{"formula": "OH-terminated α-cristobalite SiO₂(101) with 4.9 single Si-OH groups per nm²", "case": "band of the torsion of OH bonded to Si (one mode per cell) at the reacting site after the step Ge-O-H* + Hf(NMe2)4 → Ge-O-Hf(NMe2)3* + HNMe2 (earlier: GeCl4 binds at O-H and loses Cl as HCl, then H2O replaces the grafted group's Cl with OH, releasing HCl (three times)), cell covering 1.6 square nanometres", "xc": "r²SCAN+rVV10", "remark": "not checked against measurements; the product may have lower forms", "surface-normal component of the infrared intensity per cell [km/mol]": 20}